{"formula": "Cu2Ni (0001) surface", "sg": "P-3m1", "case": "18.4 Å thick film", "xc": "MS-B86bl", "surface energy [J/m2]": 1.53}
{"formula": "Cs4CuKO2Se", "sg": "P4/mmm", "case": "Br dopant on a Se site, 1 out of 4", "xc": "r²SCAN+D4", "substitution energy [eV]": -0.02}
{"formula": "Cd2CuGaTe4", "sg": "I-42m", "case": "Zn dopant on a Cd site, 1 out of 8", "xc": "PET-MAD-S 1.6 (machine-learned potential)", "substitution energy [eV]": -0.04}
{"formula": "Au3Ag2Zn2", "sg": "C2/m", "case": "(001) surface, 18.9 Å film", "xc": "r²SCAN+D3(BJ)-ATM+SOC", "remark": "doubtful: it includes the strain energy of another functional's geometry", "surface energy [J/m2]": 1.44}